Simulation summary

formula, symmetry, system, theory, result, experiment
Y₄Ag₄Se₃STe₄, #6, -, r²SCAN, electron effective mass 0.60 mₑ, -
Y₂C electride, #166, "[112̄0], [0001] shear strain component = +2.25%", WC, mean density of states in a window of roughly ±0.2 eV centred on E_F 0.936 states/eV per atom; Fermi-surface average of v_F 2.161 10⁵ m/s, -
ZrSe₃, #11, +3% biaxial (001) strain at constant perpendicular cell length, r²SCAN-L, calculated E_g 0.9 eV, "unstrained ZrSe3 (ZrSe3 type, P21/m): optical gap = 1.25 eV"
B11 TiAg, P4/nmm, "+1.6% uniaxial strain along [110], other dimensions held", LDA, calculated E_g 0.0 eV, -
GeGaSbSe, #156, -, HSE06+D3(BJ), cell volume per atom 26 Å³ per atom, -
In2SnF6, Fm-3m, -, PBEsol, elastic stiffness c44 6.09 GPa; Poisson's ratio from the Hill-averaged bulk and shear moduli 0.363; v_L (polycrystal) 2.370 km/s; transverse sound velocity v_t of the polycrystalline aggregate 1.098 km/s; Debye temperature from elastic constants 141.7 K, -
Pt₃Ni₂, #2, spins antiparallel between neighbouring (100) planes, r²SCAN, ρ_calc 17.05 g/cc; average nearest-neighbor distance 2.577 Å, -
Zr3TiSe8, Cmmm, -, HSE06, cell parameter a 8.981 Å; b-axis lattice constant 9.036 Å; c 7.540 Å; ρ_calc 5.174 g/cc; average nearest-neighbor distance 2.570 Å, -
CaPb₃, #221, -, r²SCAN, cell parameter a 4.923 Å; ρ_calc 9.207 g/cc; average nearest-neighbor distance 3.481 Å, a = 4.9 Å (cP4)
K₂CaHfSe₄, #10, -, r²SCAN, cell volume per atom 28 Å³ per atom, -
Pb₃Cd₂S₅, #139, (100)-plane biaxial strain: +0.75%, r²SCAN+rVV10, cell volume per atom 24 Å³ per atom, -
cubic Ti₃Sb, -, (001)-plane biaxial strain: -0.8%, r²SCAN, ρ_calc 6.307 g/cc; average nearest-neighbor distance 2.662 Å; minimum first-shell coordination distance d_min of Ti 2.569 Å; distance from titanium to the furthest atom in its first coordination sphere 3.198 Å; lattice strain perpendicular to the (001) planes 0.576 %, -